Simulation summary

* ordered Hf$_{0.5}$Ti$_{0.25}$Zr$_{0.25}$O$_2$ [I$\bar{4}$]: MACE-MPA-0 (machine-learned potential) (remark: doubtful: the cell and its end members may not have kept one structure) energy of mixing from Hf3ZrO8 and Ti3ZrO8 in the I-42m structure -33.95 meV/atom